{"formula": "H-terminated Si(001)-(2×1) except at the reaction site", "case": "reaction SiH2CH3* + H* → SiH2* + CH4(g) (elimination from an adsorbed fragment; the group's CH3 leaves with the other site's H) at neighbouring atoms of two dimers in one row (Si-SiH2CH3 and Si-H), 2.36 nm² simulation cell", "xc": "r2SCAN+rVV10", "remark": "not checked against measurements; the path's product lies well above the lowest", "energy of reaction to the separated products [eV]": 2.59, "reaction energy, final state = products on the surface before desorption [eV]": 2.46, "ΔE_des of the gaseous product [eV]": 0.13}
{"formula": "gas-phase ligand exchange Cu(iPr-amd) + Al(CH3)3 → Cu(CH3) + Al(iPr-amd)(CH3)2", "case": "iPr-amd: N,N'-diisopropylacetamidinate", "xc": "transition-state theory with Eckart tunneling on PW6B95-D3(BJ)//ωB97X-D3(BJ)", "remark": "not checked against measurements; in ωB97M-V at 300 °C it's limited by collisions, so only an upper bound; overstated, as the saddle lies below the reactants", "log₁₀ of the rate coefficient in cm³ molecule⁻¹ s⁻¹ at 100 °C in the high-pressure limit": -9.5, "log₁₀ of the rate coefficient in cm³ molecule⁻¹ s⁻¹ at 200 °C in the high-pressure limit": -9.5, "log₁₀ of the rate coefficient in cm³ molecule⁻¹ s⁻¹ at 300 °C in the high-pressure limit": -9.4, "log₁₀ of the rate coefficient in cm³ molecule⁻¹ s⁻¹ at 400 °C in the high-pressure limit": -9.4}
{"formula": "the gas-phase reaction AlH2(hfac) → AlH2 + hfac", "case": "hfac: hexafluoroacetylacetonate", "xc": "ωB97M-V//PBE0-D3(BJ)", "remark": "not checked against measurements", "enthalpy of reaction at 298 K [kJ/mol]": 579.8}
{"formula": "OH-terminated α-Al2O3(0001) with 15.3 bridging OH nm⁻²", "case": "band of the bend of OH bonded to two Al (the highest in wavenumber of 3 such; 4 modes per cell) at the reacting site after the step O-H* + MoF6 → O-MoF5* + HF, slab model with a cell area of 1.4 nm²", "xc": "rev-vdW-DF2", "remark": "not checked against measurements; the product may have lower forms", "infrared intensity I_⊥ (per cell, field perpendicular to the surface plane) [km/mol]": 34}
{"formula": "w-aluminum nitride", "case": "O atom occupying a N lattice site neighboring an O atom occupying a N lattice site (O_N–O_N), global-minimum configuration found for each charge state", "xc": "HSE06 hybrid DFT", "remark": "not checked against measurements", "hydrostatic strain-induced shift in formation energy for charge state q = 0 at ΔV/V = -1.5% [meV]": 100, "hydrostatic strain-induced shift in formation energy for charge state q = 0 at ΔV/V = +1.5% [meV]": -105, "formation enthalpy change of the defect in charge state 0 with -2% equibiaxial strain in the (001) plane [meV]": 172, "formation enthalpy change of the defect in charge state 0 with +2% equibiaxial strain in the (001) plane [meV]": -281, "formation enthalpy change of the defect in charge state 0 with uniaxial loading along [100] to -1% strain, preferred orientation [meV]": -34, "formation enthalpy change of the defect in charge state 0 with uniaxial loading along [100] to +1% strain, preferred orientation [meV]": -132}
{"formula": "L12 zirconium trialuminide", "case": "DFT-r2SCAN optimised crystal structure", "xc": "r2SCAN + SOC + Boltzmann transport with a constant mean free path", "remark": "the same calculation in r2SCAN missed its lab check", "apparent carrier concentration from the magnitude of the mean Hall coefficient at 295 K [×10²² cm⁻³]": 2.57, "μ_Hall/ℓ (T = 295 K, MFP ℓ in nm) [cm² V⁻¹ s⁻¹]": 2.49}
{"formula": "amorphous In-Ga-Zn oxide (In:Ga:Zn = 1:1:2)", "case": "Zn atom (bonded to 4 O; 3.15 Å from the defect) at an O vacancy holding one H (charge +1; as H on metal; the missing O was bonded to 1 In, 1 Ga and 2 Zn; nearest metals Zn at 1.6 Å, In at 2.0 Å, Ga at 2.5 Å, Zn at 3.1 Å and Zn at 3.3 Å)", "xc": "r2SCAN meta-GGA", "remark": "such values missed their lab check; a learned potential made the glass; includes a lasting rearrangement of the glass", "nuclear quadrupole coupling constant C_Q of ⁶⁷Zn [MHz]": -11.4, "quadrupole asymmetry parameter η": 0.76}
{"formula": "bare NiAl(110)", "case": "As atom (in AsH; bonded to H, and to 2 Ni and 2 Al of the surface) of reacted AsH3 (split into AsH (on Al and Ni) and 2 × H (on Ni)), coverage 1.08 per nm²", "xc": "PBEsol ΔSCF on r2SCAN+rVV10 geometries", "remark": "not checked against measurements; other products may be lower", "E_B(As 3d5/2) + Φ(adsorbate-free surface) − E_B(As 3d5/2 of As bonded to 3 H in gas-phase AsH3) [eV]": -3.02}
{"formula": "reduced-density amorphous InGaZnO4 (ρ = 5.53 g cm⁻³)", "case": "O atom (bonded to 1 In, 1 Ga and 2 Zn; 3.01 Å from the defect) at an O vacancy (charge 0; the missing O was bonded to 2 In, 1 Ga and 1 Zn; nearest metals Ga at 1.4 Å, Zn at 1.6 Å, In at 2.5 Å, In at 2.9 Å and Ga at 3.1 Å)", "xc": "LAK on r2SCAN geometries", "remark": "such values missed their lab check; a learned potential made the glass", "oxygen-17 quadrupolar coupling C_Q [MHz]": -1.99}
{"formula": "amorphous HfO2 with 6.7 OH per nm²", "case": "surface O atom (bonded to 2 Hf, and to C of the adsorbate; 1.8 Å below the adsorbate-free surface's top heavy atom) beside reacted CH2 (turned into CH3 (with H from the slab, on O)), coverage 0.84 per nm²", "xc": "r2SCAN+rVV10", "remark": "one small patch, and a learned potential made the glass; other products may be lower", "d_min(O–Hf) [Å]": 2.19, "longest O-Hf bond distance [Å]": 2.20, "O–C(ads) bond length [Å]": 1.43}
{"formula": "F-terminated Si0.5Ge0.5(100)-(2×1) surface with one F per dimer atom", "case": "etch step (*Ge)2(*SiF)GeF + H(g) → (*Ge)(*SiF)GeHF + *Ge• (H• breaking the Ge-Ge back bond), in-plane supercell area: 1.22 nm2", "xc": "r2SCAN+rVV10", "remark": "not checked against measurements; its electronic state is in doubt; one random arrangement of the alloy", "reaction energy with the separated reactants as the zero of energy [eV]": -1.20, "reaction energy from the separated reactants to the product, at the best site found [eV]": -1.33}
{"formula": "an isolated pair of neutral In and Lu atoms", "case": "lowest electronic state found, relative to the separate atoms", "xc": "scalar-relativistic ωB97M-V", "remark": "not checked against measurements", "two-body interaction energy at 0.4 Å separation [eV]": 7787.3, "two-body interaction energy at 0.45 Å separation [eV]": 5368.3, "two-body interaction energy at 0.5 Å separation [eV]": 3783.4, "two-body interaction energy at 0.6 Å separation [eV]": 2033.8, "two-body interaction energy at 0.7 Å separation [eV]": 1161.7, "two-body interaction energy at 0.8 Å separation [eV]": 680.4}